Simulation summary

Compound  Space group  Theory  Remark  Result
tetragonal TmCu2Ge2  I4/mmm, #139  r²SCAN  metallic, and in good metals electrons carry most of the heat  electronic thermal conductivity by Wiedemann Franz at 300 K 55 W/(m K); bulk over shear modulus 1.90; longitudinal sound speed 4.66 km/s; transverse sound speed 2.59 km/s; mean sound speed 2.89 km/s; Debye temperature 339 K; minimum lattice thermal conductivity 0.85 W/(m K)
tetragonal HfSiAs  P4/nmm, #129  r²SCAN  metallic, and in good metals electrons carry most of the heat  electronic thermal conductivity by Wiedemann Franz at 300 K 40 W/(m K); bulk over shear modulus 1.52; longitudinal sound speed 5.29 km/s; transverse sound speed 3.13 km/s; mean sound speed 3.47 km/s; Debye temperature 397 K; minimum lattice thermal conductivity 0.95 W/(m K)
rhombohedral Cu6Zn  R-3, #148  r²SCAN  metallic, and in good metals electrons carry most of the heat  electronic thermal conductivity by Wiedemann Franz at 300 K 320 W/(m K); bulk over shear modulus 2.87; longitudinal sound speed 5.01 km/s; transverse sound speed 2.45 km/s; mean sound speed 2.75 km/s; Debye temperature 360 K; minimum lattice thermal conductivity 1.1 W/(m K)
orthorhombic Zr3AlO  Cmcm, #63  r²SCAN  metallic, and in good metals electrons carry most of the heat  electronic thermal conductivity by Wiedemann Franz at 300 K 19 W/(m K); bulk over shear modulus 1.81; longitudinal sound speed 6.46 km/s; transverse sound speed 3.65 km/s; mean sound speed 4.06 km/s; Debye temperature 467 K; minimum lattice thermal conductivity 1.1 W/(m K)
tetragonal W5Mo3  P4/mmm, #123  r²SCAN  metallic, and in good metals electrons carry most of the heat  electronic thermal conductivity by Wiedemann Franz at 300 K 130 W/(m K); bulk over shear modulus 2.03; longitudinal sound speed 5.63 km/s; transverse sound speed 3.07 km/s; mean sound speed 3.43 km/s; Debye temperature 407 K; minimum lattice thermal conductivity 1.0 W/(m K)
orthorhombic Sc3GeN  Cmcm, #63  r²SCAN  metallic, and in good metals electrons carry most of the heat  electronic thermal conductivity by Wiedemann Franz at 300 K 17 W/(m K); bulk over shear modulus 1.41; longitudinal sound speed 7.12 km/s; transverse sound speed 4.30 km/s; mean sound speed 4.75 km/s; Debye temperature 553 K; minimum lattice thermal conductivity 1.3 W/(m K)
tetragonal MgCuGe  P4/nmm, #129  r²SCAN  metallic, and in good metals electrons carry most of the heat  electronic thermal conductivity by Wiedemann Franz at 300 K 82 W/(m K); bulk over shear modulus 2.06; longitudinal sound speed 5.02 km/s; transverse sound speed 2.73 km/s; mean sound speed 3.04 km/s; Debye temperature 357 K; minimum lattice thermal conductivity 0.90 W/(m K)
Sc3Mg3Pt2  P-62m  r²SCAN  metallic, and in good metals electrons carry most of the heat  electronic thermal conductivity by Wiedemann Franz at 300 K 20 W/(m K); bulk over shear modulus 3.17; longitudinal sound speed 4.43 km/s; transverse sound speed 2.09 km/s; mean sound speed 2.35 km/s; Debye temperature 256 K; minimum lattice thermal conductivity 0.64 W/(m K)
tetragonal CaSi3  I4/mmm, #139  r²SCAN  metallic, and in good metals electrons carry most of the heat  electronic thermal conductivity by Wiedemann Franz at 300 K 26 W/(m K); bulk over shear modulus 1.25; longitudinal sound speed 6.72 km/s; transverse sound speed 4.19 km/s; mean sound speed 4.61 km/s; Debye temperature 519 K; minimum lattice thermal conductivity 1.2 W/(m K)
A15 V3As  -  r²SCAN  metallic, and in good metals electrons carry most of the heat  electronic thermal conductivity by Wiedemann Franz at 300 K (PBEsol) 12 W/(m K); bulk over shear modulus 1.77; longitudinal sound speed 7.09 km/s; transverse sound speed 4.02 km/s; mean sound speed 4.47 km/s; Debye temperature 566 K; minimum lattice thermal conductivity 1.5 W/(m K)
CoPt8  I4/mmm  r²SCAN  metallic, and in good metals electrons carry most of the heat  electronic thermal conductivity by Wiedemann Franz at 300 K (PBEsol) 74 W/(m K); bulk over shear modulus 3.00; longitudinal sound speed 4.33 km/s; transverse sound speed 2.08 km/s; mean sound speed 2.34 km/s; Debye temperature 283 K; minimum lattice thermal conductivity 0.78 W/(m K)
tetragonal Ni8Pd  I4/mmm, #139  r²SCAN  metallic, and in good metals electrons carry most of the heat  electronic thermal conductivity by Wiedemann Franz at 300 K (PBEsol) 350 W/(m K); bulk over shear modulus 2.18; longitudinal sound speed 5.99 km/s; transverse sound speed 3.20 km/s; mean sound speed 3.57 km/s; Debye temperature 477 K; minimum lattice thermal conductivity 1.4 W/(m K)